First-principles data

crystal & symmetry & system & functional & remark & result \\
\hline
IrTiO$_4$(010) surface & #65 & d$_{slab}$ = 9.7 Å & PBEsol & - & E$_{vac}$ − E$_F$ 5.73 eV \\
rock-salt SnTe(110) surface & - & d$_{slab}$ = 11.3 Å & LDA & doubtful: it includes the strain energy of another functional's geometry & surface energy γ 0.47 J m-2 \\
ZrHf$_3$C$_4$ & #221 & - & r2SCAN+rVV10 & - & mean density of states in a window of roughly ±0.4 eV centred on E$_F$ 0.125 states/eV per atom \\
In$_2$Sc$_3$YN$_6$(100) surface & #12 & d$_{slab}$ = 9.8 Å & PBEsol & - & ionization potential (IP) 4.19 eV \\
Ge$_3$Si & #187 & In incorporated on the Ge sublattice (site 1 of 3), site fraction 1/24 & LDA & - & ΔE$_{sub}$ 0.93 eV \\
In$_4$Ni(110) surface & #68 & d$_{slab}$ = 5.4 Å & PBE & doubtful & mean density of states in a window of roughly ±0.2 eV centred on E$_F$ 0.582 states/eV per atom \\
Ag$_2$Pd & - & (001) slab, film thickness ~9 Å, {110}-oriented with respect to the parent cubic axes, Li in place of the outermost Ag & LDA & - & E$_{vac}$ − E$_F$ 3.23 eV \\
ZnO & - & N incorporated on the O sublattice, 12.5% N doping & PBEsol & - & cell length a 3.225 Å; c lattice constant 5.254 Å; ⟨d⟩ from the doped site to its 4 NNs 1.930 Å; volume change per atom -0.278 % \\
WVS3Se & P3m1 & neutral S-on-W antisite (S_W), 24 atoms per supercell & r2SCAN+D3(BJ)-ATM & - & mean density of states in a window of roughly ±0.4 eV centred on E$_F$ 0.326 states/eV per atom; spin polarisation in the vicinity of the Fermi level -18.71 %; total magnetic moment per cell 4.123 μ_B; largest atomic spin magnetic moment 0.853 μ_B \\
PtK$_2$F$_6$(10$\bar{1}$0) surface & #164 & d$_{slab}$ = 10.2 Å & HSE06@PBE & - & ionization potential (IP) 7.43 eV \\
Al2Ga2Te2SeS & - & sheet & PBEsol & doubtful & ionization potential (IP) 5.64 eV \\
Sn$_4$Ge$_3$(001) surface & #12 & d$_{slab}$ = 6.2 Å & PBE & - & mean density of states in a window of roughly ±0.2 eV centred on E$_F$ 0.351 states/eV per atom \\